DFT results

* cubic NiP$_{2}$ [Pa-3, No. 205]: r²SCAN colour CIELAB (L*) 80, colour CIELAB (a*) -1, colour CIELAB (b*) -1, colour CIELAB (C*) 2
* Mg$_{8}$RhAu$_{2}$ [C2/m, No. 12]: r²SCAN colour CIELAB (L*) 85, colour CIELAB (a*) -1, colour CIELAB (b*) -4, colour CIELAB (C*) 4
* CoRuAlGe [F-43m]: r²SCAN colour CIELAB (L*) 75, colour CIELAB (a*) 1, colour CIELAB (b*) -1, colour CIELAB (C*) 1
* BaPdGeSi2 [I4mm]: r²SCAN colour CIELAB (L*) 74, colour CIELAB (a*) 0.00, colour CIELAB (b*) -4, colour CIELAB (C*) 4